DFT results

Formula, Space group, Case, Theory, Remark, Result
MgPt2In, "P4/mmm, no. 123", -, PET-OMat-S (machine-learned potential), -, lowest optical phonon at the zone centre (negative if imaginary) 79.00 cm⁻¹
Sn2GeSi, "Pmm2, no. 25", -, HSE06, -, lowest optical phonon at the zone centre (negative if imaginary) 59.84 cm⁻¹
WAlO4, "Cmmm, no. 65", +3.6% biaxial strain in the (010) plane, r2SCAN, -, lowest optical phonon at the zone centre (negative if imaginary) -78.99 cm⁻¹
Mo2RuNi, "Pmmm, no. 47", -, PBEsol, -, lowest optical phonon at the zone centre (negative if imaginary) 107.1 cm⁻¹; electron-phonon coupling constant λ 0.649; electrons' mean free path at 300 K 5.095 nm
cadmium tin nitride, "I-42d, no. 122", -, PBEsol+SOC, -, lowest optical phonon at the zone centre (negative if imaginary) 99.31 cm⁻¹
hexagonal zirconium monoxide, -, +1.8% shear strain between [0001] and [1-100], PET-OMat-S (machine-learned potential), -, lowest optical phonon at the zone centre (negative if imaginary) 188.9 cm⁻¹
Li3Tl, "Fm-3m, no. 225", -0.5% biaxial strain in the (111) plane, r2SCAN, -, lowest optical phonon at the zone centre (negative if imaginary) 182.9 cm⁻¹
CuAuZnGeTe4, "I-4, no. 82", -, PET-MAD-S 1.6 (machine-learned potential), -, lowest optical phonon at the zone centre (negative if imaginary) 30.13 cm⁻¹
PtCu2Al, "P4/mmm, no. 123", -, EAM (force field), doubtful: it relaxed to a cell whose proportions differ from the given one's by over 8%, lowest optical phonon at the zone centre (negative if imaginary) 122.4 cm⁻¹
RbAgSnCl6, P312, -, HSE06, -, lowest optical phonon at the zone centre (negative if imaginary) 23.45 cm⁻¹
Ni3In, "P63/mmc, no. 194", +1.5% biaxial strain in the (11-20) plane, r2SCAN, -, lowest optical phonon at the zone centre (negative if imaginary) 83.47 cm⁻¹
CuAl5, "Pmmm, no. 47", -, PBEsol, -, lowest optical phonon at the zone centre (negative if imaginary) 98.08 cm⁻¹